r2SCAN+rVV10 gives Ba₂ZnHfSe₅ [Cmc2₁] an effective mass of electrons along the crystallographic a axis of 0.21 m_e, an electron mass parallel to the c-axis of 0.93 m_e and an electron mass parallel to the b-axis of 3.4 m_e. r2SCAN+rVV10 predicts that MgSn₃Cl₈ [C222] has an electron mass parallel to the c-axis of 0.26 m_e, an effective mass of electrons along the crystallographic a axis of 0.32 m_e and an electron mass parallel to the b-axis of 2.4 m_e. r2SCAN+rVV10 predicts that C₈H₅NOS₂ [Pna2₁] has an electron mass parallel to the c-axis of 2.5 m_e, an electron mass parallel to the b-axis of 4.6 m_e and an effective mass of electrons along the crystallographic a axis of 8.6 m_e. r2SCAN+rVV10 predicts that In2Se3 [I41md] has an effective mass of electrons in the (001) plane of 0.23 m_e and an electron mass parallel to the c-axis of 0.25 m_e. Measurements on In2Se3 (phase not stated) find an electron mass of 0.24 m_e. r2SCAN+rVV10 gives Pb₂TeI₂ [P-3m1] an effective mass of electrons in the (001) plane of 0.21 m_e and an electron mass parallel to the c-axis of 2.1 m_e. r2SCAN+U gives Li₂VOF₄ [Cc] an effective mass of electrons along the crystallographic a axis of 1.0 m_e. r2SCAN gives Ra₂UO₃N [Immm] an electron mass parallel to the b-axis of 0.87 m_e, an effective mass of electrons along the crystallographic a axis of 0.94 m_e and an electron mass parallel to the c-axis of 1.1 m_e. r2SCAN predicts that Ra₂SrSc₂O₆ [I4/mmm] has an effective mass of electrons in the (001) plane of 0.98 m_e. r2SCAN+rVV10 predicts that Na₂LiCaCl₅ [Cmc2₁] has an effective mass of electrons along the crystallographic a axis of 0.44 m_e, an electron mass parallel to the b-axis of 0.46 m_e and an electron mass parallel to the c-axis of 0.47 m_e. r2SCAN predicts that Na3Ca2SbS6 [C2/m] has an effective electron mass at 15° to the a* axis of 0.55 m_e, an electron mass parallel to the b-axis of 0.68 m_e and a conduction-band effective mass at 15° from the c axis of 1.2 m_e. r2SCAN+rVV10 predicts that ordered Cu₃Ta₀.₅Nb₀.₅Te₄ [P-4m2] has an effective mass of electrons in the (001) plane of 1.1 m_e and an electron mass parallel to the c-axis of 0.91 m_e. r2SCAN gives NaSbS₂ [C2/m] an electron mass parallel to the b-axis of 0.037 m_e, an electron effective mass along an axis tilted 10 degrees from [10−1] of 0.67 m_e and an effective mass of electrons at an angle of 29° to the normal of the ab plane of 2.4 m_e. r2SCAN gives InCrS₂ [Cm] an electron mass parallel to the b-axis of 0.55 m_e, a conduction-band effective mass at 32° from the c axis of 3.3 m_e and an electron effective mass along an axis tilted 18 degrees from [101] of 5.6 m_e. r2SCAN+rVV10 predicts that C8H14N4OS [P-1] has an electron effective mass along an axis tilted 4 degrees from [1−10] of 6.2 m_e, an electron effective mass along an axis tilted 23 degrees from [111] of 25 m_e and an effective mass of electrons at an angle of 17° to the normal of the ab plane of 44 m_e. r2SCAN predicts that TbDy₂YN₄ [P2/m] has an electron mass parallel to the b-axis of 0.18 m_e, a [10−1]-direction electron mass of 0.19 m_e and a [101]-direction electron mass of 0.20 m_e. r2SCAN+rVV10 gives Rb₂BaCdSb₂ [Pmc2₁] an effective mass of electrons along the crystallographic a axis of 0.11 m_e, an electron mass parallel to the c-axis of 0.18 m_e and an electron mass parallel to the b-axis of 0.24 m_e. r2SCAN+U gives CaVSb₂O₈ [Cmmm] an effective mass of electrons along the crystallographic a axis of 0.48 m_e, an electron mass parallel to the b-axis of 0.69 m_e and an electron mass parallel to the c-axis of 0.76 m_e. r2SCAN predicts that CaWN₃ [C2/m] has a conduction-band effective mass at 13° from the a axis of 0.59 m_e, an electron mass parallel to the b-axis of 0.75 m_e and an effective mass of electrons at an angle of 13° to the normal of the ab plane of 2.4 m_e. r2SCAN gives RbLiSeF₆ [P312] an effective mass of electrons in the (001) plane of 1.6 m_e and an electron mass parallel to the c-axis of 2.4 m_e. r2SCAN predicts that CaPb(CO₃)₂ [R-3] has an effective mass of electrons in the (001) plane of 1.1 m_e and an electron mass parallel to the c-axis of 12 m_e. r2SCAN+rVV10 gives Cs5IBr4 [I4/mmm] an effective mass of electrons in the (001) plane of 0.39 m_e and an electron mass parallel to the c-axis of 0.41 m_e. r2SCAN predicts that Li₃PaSn₂Se₆ [C2/m] has an electron mass parallel to the b-axis of 46 m_e and a conduction-band effective mass at 13° from the a axis of 46 m_e. r2SCAN predicts that PuTiF7 [P21] has an effective mass of electrons along the crystallographic a axis of 3.2 m_e, an electron mass parallel to the b-axis of 4.5 m_e and an effective mass of electrons along the ab-plane normal of 21 m_e. r2SCAN+U gives KMoO(PO₄)Cl [P4/nmm] an effective mass of electrons in the (001) plane of 7.0 m_e.